Calculated properties

Mo2N deposited by thermal ALD (MoO2Br2 pulse, then (CH3)2NNH2 pulse) on Mo/N-terminated β-Mo2N(001) (doses: 10 Pa for 2 s then 100 Pa for 10 s, with 5 s purges) was studied in a mean-field microkinetic model on r2SCAN+rVV10//rev-vdW-DF2 (worse than guessing on published processes) (remark: this model missed its lab check; the model lacks some of a nitride's states, so a lack of growth may be false; saturation is unsure, as dense layers rebuild the surface; no growth of Mo2N, with solid MoO2 favoured; that may be false, as this functional puts deposition too far uphill), where its net Mo loading per cycle at T = 100 °C equals 0.00 atoms/nm², its net N loading per cycle at T = 100 °C equals 0.00 atoms/nm², its net Mo loading per cycle at T = 200 °C equals 0.00 atoms/nm² and its net N loading per cycle at T = 200 °C equals 0.00 atoms/nm². thermal ALD of MoSi2 on Si-terminated hexagonal MoSi2(10-11) from Mo((CH3)3CN)2(N(CH3)2)2, then SiH3N(CH3)2 (doses: 10 Pa for 2 s then 100 Pa for 10 s, with 5 s purges) was studied in a mean-field microkinetic model on rev-vdW-DF2 (worse than guessing on published processes) (remark: this model missed its lab check; growth from the precursor alone may be false; the model has no sink for the precursor's carbon, so any that stays limits growth; saturation is unsure, as dense layers rebuild the surface; self-limited growth, off the film's composition, with solid MoC favoured), where its net Mo loading per cycle at T = 400 °C equals 11 atoms/nm² and its net Si loading per cycle at T = 400 °C equals 1.3 atoms/nm². Within a mean-field microkinetic model on rev-vdW-DF2 (worse than guessing on published processes), thermal ALD of Mo5Si3 on Si-terminated Mo5Si3(110) from Mo(C6H6)2, then SiH2Cl2 (doses: 10 Pa for 2 s then 100 Pa for 10 s, with 5 s purges) (remark: this model missed its lab check; the model has no sink for the precursor's carbon, so any that stays limits growth; some by-products' volatility is assumed; no growth of Mo5Si3, with solid SiC favoured; that may be false, as this functional puts deposition too far uphill) is found to have a net Mo loading per cycle at T = 400 °C of 0.0079 atoms/nm² and a net Si loading per cycle at T = 400 °C of 0.016 atoms/nm². thermal ALD of Mo on Mo(110) from MoOCl3, then CH3CH2OH (doses: 10 Pa for 2 s then 100 Pa for 10 s, with 5 s purges) was studied in a mean-field microkinetic model on rev-vdW-DF2 (worse than guessing on published processes) (remark: this model missed its lab check; saturation is unsure, as dense layers rebuild the surface; no growth of Mo; that may be false, as this functional puts deposition too far uphill), where its net Mo loading per cycle at T = 200 °C equals 0.00 atoms/nm².